Simulation summary

Compound, Symmetry, Case, Method, Result
RbKCO3, C2/c, (001) surface, r2SCAN meta-GGA, surface energy σ 0.3 J/m²
hexagonal Ca3Au2Pb3, P-62m, -, r2SCAN meta-GGA, bulk modulus B 45 GPa
rock-salt SnSb, Fm-3m, -, r2SCAN+rVV10, elongation of the Wulff polyhedron 1; flatness of the crystal's equilibrium form 1; percentage of total facet area from the dominant form in the equilibrium morphology 66 %; Wulff-averaged surface energy 0.509 J/m²; energy of formation of a 5 nm nanocrystal 0.116 eV/atom
tetragonal ThIr2Si2, P4/nmm, (100) face, r2SCAN meta-GGA, vacuum work function 4.2 eV
SrSn3, R-3m, -, DFT (PBEsol), bulk modulus B 42 GPa
orthorhombic K2SnO3, Pnma, (010) face, r2SCAN meta-GGA, surface energy σ 0.5 J/m²
rhombohedral Ag2Cd(CO3)2, R-3, -, HSE06 hybrid DFT, calculated lowest direct bandgap 3.61 eV; bandgap calculated with spin–orbit coupling (SOC) 3.01 eV; density ρ 5.40 g/cm³; E_compound − E_competing phases 26 meV/atom
cubic RhSbS, P213, -, HSE06 hybrid DFT, formation energy per atom -0.8 eV/atom